Simulation summary

compound & space group & theory & remark & result \\
\hline
MoS2, doped with 10^19 cm⁻³ Nb, grown at 700 °C with anion share 0 & - & r2SCAN & in holes, at the solubility limit & log₁₀(doping limit/cm⁻³) 19.73 \\
In1 Li1 O2 & R-3m & hybrid DFT (HSE06) & - & calculated Eg^dir 4.10 eV \\